Within r2SCAN+D3(BJ), trigonal ordered Al$_{0.875}$In$_{0.125}$N (P3m1) (remark: doubtful: it includes the strain energy of another functional's geometry) is found to have a ΔE$_{mix}$ vs. P63mc InN and P63mc AlN of 38.87 meV/atom.